Calculated properties

1. monoclinic hafnia (space group P2₁/c), F on the O site neighboring Si on the Hf site, charge -1, on the O site with 4 Hf at 2.14 to 2.25 Å, atom: Hf with 6 O at 2.00 to 2.20 Å and 1 F at 2.17 Å, 2.2 Å from the defect: r2SCAN meta-GGA ground-state partial charge on hafnium from Bader analysis 2.65 e, Δq_Bader(Hf) relative to the pristine bulk 0.00 e